SrCaRh4Sn4 (space group Cmmm), +1.5% uniaxial strain along [001] / PBEsol / D(E) averaged from about 0.2 eV below to about 0.2 eV above EF: 0.424 states/eV per atom / strain energy: 1.891 meV atom⁻¹ / stress along the uniaxial loading direction (positive for tension): 1.731 GPa
Pt2CuAl (space group Pmmm) / LDA / D(E) averaged from about 0.2 eV below to about 0.2 eV above EF: 0.224 states/eV per atom / average Fermi velocity: 8.740 10⁵ m/s
B2 ScPt / r²SCAN / D(E) averaged from about 0.2 eV below to about 0.2 eV above EF: 0.553 states/eV per atom / average Fermi velocity: 7.714 10⁵ m/s / arithmetic mean of the Voigt and Reuss shear moduli: 44.04 GPa / modulus of elasticity (Hill average): 120.4 GPa / single-crystal elastic constant C11: 192.8 GPa / single-crystal elastic constant C12: 130.7 GPa
delta′-Ti2N (space group I41/amd), -1% biaxial strain in the (100) plane / PBEsol / D(E) averaged from about 0.2 eV below to about 0.2 eV above EF: 0.422 states/eV per atom / strain energy: 3.113 meV atom⁻¹ / mean in-plane normal stress in the tension-positive convention: -4.106 GPa
Li4Cu (space group I4/mmm) / AM05 / D(E) averaged from about 0.2 eV below to about 0.2 eV above EF: 0.418 states/eV per atom
LaPdO4 (space group P-1) / PBEsol / D(E) averaged from about 0.2 eV below to about 0.2 eV above EF: 0.610 states/eV per atom / arithmetic mean of the Voigt and Reuss shear moduli: 34.88 GPa / modulus of elasticity (Hill average): 93.62 GPa / Hill-averaged Poisson ratio: 0.342 / aggregate compressional wave velocity VP: 4.827 km/s / transverse sound velocity vt of the polycrystalline aggregate: 2.365 km/s
Sn3Si4C3 (space group R3m), under biaxial strain of +1% in the (0001) plane / mBEEF (remark: doubtful) / D(E) averaged from about 0.2 eV below to about 0.2 eV above EF: 0.109 states/eV per atom
Mn2OSe (space group I-42d), cell parameters taken from Zn2OSe / PBEsol / D(E) averaged from about 0.2 eV below to about 0.2 eV above EF: 0.832 states/eV per atom / spin polarization near EF: 15.67 % / maximum spin magnetic moment on a single atom: 3.610 Bohr magnetons
NbCo4Al (space group F-43m), +1.5% strain applied along the [001] axis / HSE06 / D(E) averaged from about 0.2 eV below to about 0.2 eV above EF: 0.552 states/eV per atom / strain energy: 1.595 meV atom⁻¹ / stress along the uniaxial loading direction (positive for tension): 2.999 GPa
SrIrSi (space group P4/nmm) / MS-B86bl / D(E) averaged from about 0.2 eV below to about 0.2 eV above EF: 0.514 states/eV per atom
Ir2MnAl (space group P4/mmm) / PBEsol / D(E) averaged from about 0.2 eV below to about 0.2 eV above EF: 0.643 states/eV per atom / average Fermi velocity: 2.636 10⁵ m/s / spin polarization near EF: 89.17 % / maximum spin magnetic moment on a single atom: 3.501 Bohr magnetons
Hf2ZnN (space group P6_3/mmc), pressure: 6 GPa / r2SCAN+SOC / D(E) averaged from about 0.2 eV below to about 0.2 eV above EF: 0.376 states/eV per atom